First-principles data

1. Al₃InN₄ [Pm3̄m]: PBEsol energy of mixing from AlN and InN in the Fm-3m structure 255.5 meV/atom
2. AlInN2 [P4/mmm]: PBE (remark: doubtful: it includes the strain energy of another functional's geometry) energy of mixing from AlN and InN in the Fm-3m structure 309.0 meV/atom